According to optB88-vdW//rev-vdW-DF2, decomposition of adsorbed Ti(NH)F3 to adsorbed TiF3 and adsorbed NH on N/Ti-terminated TiN(100) (remark: this method puts whole depositions too far uphill) has a surface reaction energy ΔE, each adsorbate in its own cell of 2.02 eV. At the CCSD(T)//ωB97X-D3(BJ) level, gaseous HfI (name: hafnium monoiodide) (remark: not checked against measurements; probably a little low, as the bonds to iodine come out too short) shows a VEA of 0.65 eV and a negative-ion vertical detachment energy of 0.84 eV.